| Formula | Space group | Functional | Result |
|---|---|---|---|
| Al$_{3}$CuLa | I4mm | r2SCAN, from the Fermi surface | ⟨ħω_p⟩ 4.31 eV |
| GeSiON$_{2}$ | Cm | r²SCAN | mass per unit volume 3.78 g/cm³; signed distance to the hull of all other phases (positive above) 51 meV per atom; cohesive energy per atom 5.43 eV atom⁻¹ |